Computed values

formula; symmetry; functional; remark; computed band gap [eV]
monoclinic PrSbO4; P2_1/c, No. 14; GW (G0W0@r²SCAN); 4f levels left out; 4.6
tetragonal Bi2YbCaRb2; P-4m2, No. 115; DFT-HSE06; -; 1.3
hexagonal W3Te2Se4; P-6m2, No. 187; DFT-HSE06; -; 1.1
orthorhombic PtCuLiO4; Imma, No. 74; DFT-HSE06; -; 1.9
rhombohedral V3GaZn2O8; R-3, No. 148; DFT-HSE06; -; 3.1
Hf2Rh5As; Pbam; DFT-HSE06; -; 0.0
tetragonal UBaP2S8; P4_2/mbc, No. 135; DFT-HSE06; -; 2.6
triclinic TlPTeO5; P-1, No. 2; DFT-HSE06; -; 4.7
orthorhombic RhInO3; Pnma, No. 62; DFT-HSE06; -; 2.2
triclinic MgCr3S6O24; P1, No. 1; DFT-HSE06; -; 1.1
triclinic BaBS3; P1, No. 1; DFT-HSE06; -; 2.5
triclinic PuNaAs2O7; P1, No. 1; DFT-HSE06; -; 3.5
tetragonal CrTl4Br6; P4/mnc, No. 128; r²SCAN+U+rVV10; -; 1.3
monoclinic BiBaF5; C2/c, No. 15; DFT-HSE06; -; 5.9
tetragonal HfP2S6; P4_2/m, No. 84; DFT-r2SCAN; -; 2.1
tetragonal AlPt4Sc5; P4/mmm, No. 123; DFT-r2SCAN; -; 0.0